At the r2SCAN on HSE06 geometries level, a pair made of a missing Ga atom and an As-on-Ga antisite defect in GaAs (gallium arsenide) (charge -2, spin 1/2, about Cs symmetry, nucleus: As with 3 Ga at 2.43 to 2.44 Å, 7.84 Å from the atom with the most spin) (remark: the isotropic part lacks core polarization; in a test radical the isotropic part was over 25% off the all-electron value) shows an isotropic hyperfine coupling to arsenic-75 of 97.7 MHz and a ⁷⁵As anisotropic HFCC (A∥ − A_iso)/2 of 5.13 MHz.